formula  space group  theory  shear modulus (Hill average) [GPa]  Young's modulus (Hill average) [GPa]  highest zone-centre vibration of the computed cell [cm⁻¹]  energy of mixing from SrCl2 and SrBr2 in the Fm-3m structure [meV/atom]  Poisson's ratio (Hill average)  longitudinal speed of sound in a polycrystal [km/s]
Sr4Br7Cl  P-43m  PET-OMAD-S (machine-learned potential)  10.30  27.90  139.5  5.844  0.354  3.332